When an O atom (bonded to 1 In, 1 Ga and 1 Zn at 1.84 to 2.08 Å) in amorphous InGaZnO4 (defect-free, quenched sample 7) is calculated with r2SCAN (remark: such values missed their lab check; a learned potential made the glass), the oxygen-17 quadrupolar coupling C_Q is 3.89 MHz and the quadrupolar asymmetry parameter η$_Q$ is 0.41. When an inhibitor layer of aniline (bound by aniline + OH* → C6H6N* + H2O) on OH-covered Cu$_2$O(100) (5.6 bridging OH per nm²), a model for native Cu oxide (1.43 nm² cell) is calculated with r2SCAN+rVV10 (remark: this method missed its lab check on layers' densities and losses), the saturation coverage, until sites run out or further molecules gain over 0.5 eV less than the first is 4.2 molecules per nm². When Mg at the Σ13 (320)[001] symmetric tilt grain boundary in fcc Cu (1.45 solute atoms per nm²) is calculated with PBEsol (remark: the same calculation in r2SCAN missed its lab check), the most negative segregation energy among the sites, from the most stable site in bulk Cu (negative = attractive) is -0.75 eV. We ran r2SCAN on HSE06 geometries on Cl on C's site next to a vacancy of Si in 4H-SiC in P63mc (4H polytype, charge +2, spin 3/2, on the hexagonal site of Si and the quasi-cubic site of C, about Cs symmetry, nucleus: Si with 4 C at 1.85 to 1.90 Å, 1.85 Å from the atom with the most spin, mean of 2 alike) (remark: a state with opposed spins is lower; the ground state is unsure) and found that its spin density integrated over the atom's Voronoi cell is 0.007 electrons. When zinc and niobium co-doped GaN, hexagonal BN-like polymorph with planarity enforced, 4.17% and 2.08% of cation sites respectively (stress-free, one quasi-random Ga45Zn2NbN48 cell) is calculated with r2SCAN+rVV10, the cell volume per cation is 22.36 Å^3 and the c-to-a ratio is 1.427. When gaseous Nb(O)Me (name: methyloxoniobium) is calculated with ωB97X-D3(BJ), the d(Nb–O) is 1.680 Å, the d(Nb–C) is 2.166 Å and the θ_C-Nb-O is 110 °. We ran scalar-relativistic r2SCAN on the isolated neutral Ta–Re diatomic system (lowest electronic state found) and found that its energy gap between the two lowest electronic configurations found at 1.6 Å is 0.83 eV and its energy gap between the two lowest electronic configurations found at 2 Å is 0.30 eV. We ran ωB97X-D3(BJ) on gaseous CH3Cl (name: chloromethane) and found that its central atom–ligand distance d(C–H) is 1.088 Å, its d(C–Cl) is 1.777 Å, its θ_Cl-C-H is 109 ° and its hydrogen–carbon–hydrogen angle is 110 °.